Simulation summary

HfIn₂Se₃ (space group P2₁/m), atomically thin sheet, 1 layer by N12 → electron effective mass 0.50 m_e
AgHg2AlTe4 (space group I-42m), In substituting for Hg, 10% In by r²SCAN → calculated widest gap near the Fermi level 0.486 eV, calculated gap between filled and empty levels 0.000 eV
Sn₄SeS₄ (space group I4/m) by PBEsol+D3(BJ) (remark: doubtful: it includes the strain energy of another functional's geometry) → formation energy -0.52 eV/atom
cubic BiRb₃ (space group Fm3̄m) by PBEsol+D3(BJ) (remark: doubtful: the gap is so narrow that the bands may be crossed or inverted) → calculated band gap 0.02 eV
(101)-oriented Zr₂N surface (space group I4₁/amd), 8.1 Å film by WC → density of states within about 0.2 eV of the Fermi level 1.016 states/eV per atom
B6C (space group R-3m), Ge substituting for B (next to 1 C), 1 in 48 by HSE06 → density of states within about 0.4 eV of the Fermi level 0.036 states/eV per atom
InGaAl4As6 (space group P3m1), neutral As vacancy (site 3 of 6), 48-atom cell by HSE06 (remark: doubtful) → calculated widest gap near the Fermi level 0.220 eV, net spin moment of the cell 0.500 μB, largest spin moment on one atom 0.040 μB
A15 niobium-tin (space group Pm3̄n), Ga_Sn, 1 in 8 by HISS → density of states within about 0.4 eV of the Fermi level 0.895 states/eV per atom
HgAg₄Ge₂S₇ (space group Cc), Si_Ge (site 1 of 2), 1 in 4 by r²SCAN → lattice constant a 17.53 Å, lattice constant b 6.786 Å, lattice constant c 10.58 Å, mean distance from the doped site to its 4 nearest neighbours 2.146 Å, change in volume per atom -1.034 %
BiCaBS₄ (space group C2/m), atomically thin sheet, 1 layer by HISS+SOC → calculated smallest direct gap 3.509 eV
ScTeI (space group Pmmn) by r2SCAN+D3(BJ) → hole mass (harmonic mean over directions) 0.354 m_e
half-Heusler NiTiSi by PBEsol (remark: doubtful) → mean electronic relative permittivity 21.31, long-wavelength refractive index (mean over directions) 4.616